Computed values

Calculations on an O atom (bonded to 3 In; to 4 In without the defect; 3.10 Å from the defect) at an O vacancy (charge 0; the missing O was bonded to 4 In; nearest metals In at 1.8 Å, In at 2.2 Å, In at 2.9 Å, In at 3.0 Å and In at 3.1 Å) in amorphous In2O3 with HSE06 on r2SCAN geometries (remark: such values missed their lab check; a learned potential made the glass; it may ionize in a larger cell; includes a lasting rearrangement of the glass) yield a quadrupole coupling C_Q of ¹⁷O of 5.18 MHz. With LAK on r2SCAN geometries, we obtain for an O atom (bonded to 1 In, 2 Ga and 1 Zn; 3.05 Å from the defect) at an O vacancy (charge 0; the missing O was bonded to 2 In and 2 Ga; nearest metals Ga at 1.5 Å, Ga at 1.9 Å, In at 2.4 Å, In at 2.5 Å and Zn at 3.5 Å) in amorphous In-Ga-Zn-O (In:Ga:Zn = 4:2:3) (remark: such values missed their lab check; a learned potential made the glass; it may ionize in a larger cell) a quadrupole coupling C_Q of ¹⁷O of -3.15 MHz. Calculations on an O atom (bonded to 3 Ga; 3.87 Å from the defect) at an O vacancy (charge +2; the missing O was bonded to 3 Ga; nearest metals Ga at 2.1 Å, Ga at 2.6 Å, Ga at 2.7 Å, Ga at 3.1 Å and Ga at 3.4 Å) in amorphous In-Ga oxide (In:Ga = 1:5) with DFT (r2SCAN) (remark: such values missed their lab check; a learned potential made the glass; includes a lasting rearrangement of the glass) yield a quadrupole coupling C_Q of ¹⁷O of 4.79 MHz and a field-gradient asymmetry η of 0.54. Calculations on an O atom (bonded to 3 In and 1 Zn; 2.72 Å from the defect) at an O vacancy holding two H (charge 0; as two H on metals; the missing O was bonded to 1 In and 3 Zn; nearest metals Zn at 1.9 Å, Zn at 1.9 Å, In at 2.1 Å, Zn at 2.2 Å and In at 3.6 Å) in amorphous In-Ga-Zn-O (In:Ga:Zn = 5:1:6) with LAK on r2SCAN geometries (remark: such values missed their lab check; a learned potential made the glass) yield a quadrupole coupling C_Q of ¹⁷O of -1.39 MHz. With LAK on r2SCAN geometries, we obtain for an O atom (bonded to 1 In, 1 Ga and 2 Zn; 3.67 Å from the defect) at an O vacancy (charge 0; the missing O was bonded to 2 In and 1 Ga; nearest metals Ga at 1.6 Å, In at 1.7 Å, In at 2.5 Å, In at 3.5 Å and In at 3.5 Å) in InGaZnO4 quenched into the amorphous state at 270 K ps⁻¹ (remark: such values missed their lab check; a learned potential made the glass) a quadrupole coupling C_Q of ¹⁷O of -1.83 MHz. Calculations on an O atom (neighbours Ga at 1.86 Å (which has 4 O), Zn at 1.93 Å (4 O), In at 2.08 Å (4 O); 2.6 Å from the defect) at interstitial H (charge -1; as H on metal; nearest metals Zn at 1.7 Å, In at 1.9 Å, Ga at 2.9 Å, Zn at 3.4 Å and Zn at 3.5 Å) in amorphous In-Ga-Zn oxide (In:Ga:Zn = 1:1:2) with HSE06 on r2SCAN geometries (remark: such values missed their lab check; a learned potential made the glass; usually not the lowest form at this charge) yield a quadrupole coupling C_Q of ¹⁷O of 4.00 MHz and a field-gradient asymmetry η of 0.64. Calculations on an O atom (bonded to 3 Ga at 1.88 to 1.96 Å) in amorphous In-Ga-Zn-O (In:Ga:Zn = 1:4:1) (undefected host, quenched structure no. 2) with HSE06 on r2SCAN geometries (remark: such values missed their lab check; a learned potential made the glass) yield a quadrupole coupling C_Q of ¹⁷O of 6.30 MHz. Calculations on an O atom (bonded to 3 Ga; 2.83 Å from the defect) at interstitial H (charge +1; as a hydroxyl; nearest metals Ga at 2.5 Å, Ga at 2.6 Å, Ga at 2.9 Å, Ga at 3.0 Å and Ga at 3.3 Å) in amorphous Ga2O3 with LAK on r2SCAN geometries (remark: such values missed their lab check; a learned potential made the glass) yield a quadrupole coupling C_Q of ¹⁷O of 4.85 MHz. Calculations on an O atom (bonded to 2 Ga and 1 Zn; 2.88 Å from the defect) at an O vacancy holding one H (charge +1; as H on metal; the missing O was bonded to 3 Ga; nearest metals Ga at 2.0 Å, Ga at 2.4 Å, Ga at 2.5 Å, Ga at 3.1 Å and Zn at 3.5 Å) in a-GaZnO (Ga:Zn = 5:1) with DFT (r2SCAN) (remark: such values missed their lab check; a learned potential made the glass) yield a quadrupole coupling C_Q of ¹⁷O of 5.17 MHz and a field-gradient asymmetry η of 0.34. With LAK on r2SCAN geometries, we obtain for an O atom (bonded to 1 Ga and 3 Zn; 3.01 Å from the defect) at an O vacancy holding one H (charge +1; as H on metal; the missing O was bonded to 1 Ga and 2 Zn; nearest metals Ga at 1.9 Å, Zn at 2.0 Å, Zn at 2.3 Å, In at 3.0 Å and Ga at 3.4 Å) in amorphous In-Ga-Zn oxide (In:Ga:Zn = 5:1:3) (remark: such values missed their lab check; a learned potential made the glass) a quadrupole coupling C_Q of ¹⁷O of -1.37 MHz. With r2SCAN with semicore states, we obtain for an O atom (bonded to 4 In at 2.11 to 2.28 Å) in amorphous In-Ga-Zn-O (In:Ga:Zn = 2:1:1) (undefected host, quenched structure no. 4) (remark: such values missed their lab check; a learned potential made the glass; the sign means little, as η is near 1) a quadrupole coupling C_Q of ¹⁷O of 2.47 MHz. With HSE06 on r2SCAN geometries, we obtain for an O atom (bonded to 3 In and 1 Ga; 3.98 Å from the defect) at an O vacancy (charge 0; the missing O was bonded to 2 In and 1 Zn; nearest metals Zn at 1.7 Å, In at 1.9 Å, In at 2.1 Å, In at 3.3 Å and Zn at 3.5 Å) in amorphous In-Ga-Zn-O (In:Ga:Zn = 2:1:3) (remark: such values missed their lab check; a learned potential made the glass; it may ionize in a larger cell) a quadrupole coupling C_Q of ¹⁷O of 2.30 MHz. With HSE06 on r2SCAN geometries, we obtain for an O atom (bonded to 3 In and 1 Zn at 2.07 to 2.25 Å) in amorphous In-Ga-Zn oxide (In:Ga:Zn = 3:2:1) (defect-free, quenched sample 2) (remark: such values missed their lab check; a learned potential made the glass) a quadrupole coupling C_Q of ¹⁷O of -2.67 MHz. With DFT (r2SCAN), we obtain for an O atom (of a hydroxyl; neighbours In at 2.14 Å (which has 5 O), Zn at 2.46 Å (5 O), In at 2.48 Å (6 O), In at 2.52 Å (6 O); H at 1.012 Å; 1.01 Å from the defect) at interstitial H (charge -1; as a hydroxyl; nearest metals In at 2.6 Å, In at 2.7 Å, In at 2.8 Å, In at 2.9 Å and In at 2.9 Å) in amorphous In-Zn oxide (In:Zn = 5:1) (remark: such values missed their lab check; a learned potential made the glass; it may ionize in a larger cell; metals trap two of the electrons, and in HSE06 such forms are almost never as stable as charge +1; includes a lasting rearrangement of the glass) a quadrupole coupling C_Q of ¹⁷O of -4.07 MHz and a field-gradient asymmetry η of 0.37. With HSE06 on r2SCAN geometries, we obtain for an O atom (bonded to 2 In and 2 Zn; 3.43 Å from the defect) at interstitial H (charge +1; as a hydroxyl; nearest metals Zn at 2.4 Å, Zn at 2.5 Å, In at 2.8 Å, Ga at 3.0 Å and In at 3.1 Å) in amorphous In-Ga-Zn-O (In:Ga:Zn = 2:1:2) (remark: such values missed their lab check; a learned potential made the glass) a quadrupole coupling C_Q of ¹⁷O of 2.92 MHz. Calculations on an O atom (bonded to 2 Ga and 1 Zn at 1.86 to 1.99 Å) in amorphous In-Ga-Zn-O (In:Ga:Zn = 2:2:1) (undefected host, quenched structure no. 4) with HSE06 on r2SCAN geometries (remark: such values missed their lab check; a learned potential made the glass) yield a quadrupole coupling C_Q of ¹⁷O of 5.71 MHz. Calculations on an O atom (bonded to 1 In and 2 Ga; to 1 In and 3 Ga without the defect; 3.88 Å from the defect) at interstitial H (charge -1; as a hydroxyl; nearest metals Ga at 2.3 Å, Zn at 2.5 Å, Ga at 2.8 Å, Zn at 2.8 Å and Ga at 2.9 Å) in amorphous In-Ga-Zn-O (In:Ga:Zn = 1:3:2) with LAK on r2SCAN geometries (remark: such values missed their lab check; a learned potential made the glass; metals trap two of the electrons, and in HSE06 such forms are almost never as stable as charge +1; the sign means little, as η is near 1) yield a quadrupole coupling C_Q of ¹⁷O of -1.41 MHz. Calculations on an O atom (neighbours Zn at 1.99 Å (which has 4 O), In at 2.13 Å (5 O), In at 2.19 Å (7 O), In at 2.37 Å (5 O); 2.57 Å from the defect) at an O vacancy holding two H (charge 0; as two H on metals; the missing O was bonded to 4 In; nearest metals In at 2.1 Å, In at 2.2 Å, In at 2.7 Å, In at 3.0 Å and In at 3.5 Å) in a-InZnO (In:Zn = 2:1) with HSE06 on r2SCAN geometries (remark: such values missed their lab check; a learned potential made the glass; the structure isn't a minimum in HSE06) yield a quadrupole coupling C_Q of ¹⁷O of -1.87 MHz and a field-gradient asymmetry η of 0.15. Calculations on an O atom (bonded to 2 In and 2 Zn; 3.50 Å from the defect) at an O vacancy (charge 0; the missing O was bonded to 2 In and 1 Zn; nearest metals In at 1.7 Å, Zn at 2.0 Å, In at 2.2 Å, In at 3.1 Å and Zn at 3.8 Å) in a-InZnO (In:Zn = 1:1) with HSE06 on r2SCAN geometries (remark: such values missed their lab check; a learned potential made the glass; the sign means little, as η is near 1) yield a quadrupole coupling C_Q of ¹⁷O of 1.69 MHz. With LAK on r2SCAN geometries, we obtain for an O atom (bonded to 2 In and 2 Zn; 2.99 Å from the defect) at an O vacancy holding two H (charge +2; as one H on metal and a hydroxyl; the missing O was bonded to 2 In and 2 Zn; nearest metals Zn at 1.8 Å, Zn at 2.3 Å, In at 2.5 Å, In at 2.6 Å and Zn at 2.8 Å) in a-InZnO (In:Zn = 1:3) (remark: such values missed their lab check; a learned potential made the glass) a quadrupole coupling C_Q of ¹⁷O of -2.84 MHz. With HSE06 on r2SCAN geometries, we obtain for an O atom (bonded to 1 In, 1 Ga and 2 Zn at 1.87 to 2.47 Å) in amorphous In-Ga-Zn-O (In:Ga:Zn = 1:3:6) (undefected host, quenched structure no. 1) (remark: such values missed their lab check; a learned potential made the glass; the sign means little, as η is near 1) a quadrupole coupling C_Q of ¹⁷O of 2.99 MHz. Calculations on an O atom (bonded to 1 In, 1 Ga and 1 Zn; 3.58 Å from the defect) at an O vacancy (charge +2; the missing O was bonded to 1 In, 1 Ga and 1 Zn; nearest metals Ga at 1.9 Å, In at 2.1 Å, Zn at 2.3 Å, Zn at 3.2 Å and Zn at 3.3 Å) in amorphous In-Ga-Zn-O (In:Ga:Zn = 1:1:4) with HSE06 on r2SCAN geometries (remark: such values missed their lab check; a learned potential made the glass; includes a lasting rearrangement of the glass; the sign means little, as η is near 1) yield a quadrupole coupling C_Q of ¹⁷O of -3.06 MHz. With DFT (r2SCAN), we obtain for an O atom (bonded to 2 In, 1 Ga and 1 Zn; 3.10 Å from the defect) at an O vacancy (charge +2; the missing O was bonded to 1 In, 1 Ga and 2 Zn; nearest metals Zn at 2.3 Å, In at 2.7 Å, Zn at 2.7 Å, Ga at 2.9 Å and Ga at 3.3 Å) in amorphous In-Ga-Zn-O (In:Ga:Zn = 3:1:2) (remark: such values missed their lab check; a learned potential made the glass) a quadrupole coupling C_Q of ¹⁷O of 3.56 MHz and a field-gradient asymmetry η of 0.71. Calculations on an O atom (bonded to 3 Ga; 2.92 Å from the defect) (the lower in coupling of 2 such) at an O vacancy holding two H (charge +2; as one H on metal and a hydroxyl; the missing O was bonded to 1 In and 2 Ga; nearest metals Ga at 1.8 Å, In at 2.1 Å, Ga at 2.2 Å, In at 3.3 Å and Ga at 3.6 Å) in amorphous In-Ga oxide (In:Ga = 1:2) with HSE06 on r2SCAN geometries (remark: such values missed their lab check; a learned potential made the glass; the structure isn't a minimum in HSE06) yield a quadrupole coupling C_Q of ¹⁷O of 6.38 MHz.